First-principles data

1. LiWSbO6 [P312]: DFT-HSE06 theoretical band gap 3.67 eV
2. zircon-type NbBO4: DFT-HSE06 theoretical least direct gap 4.32 eV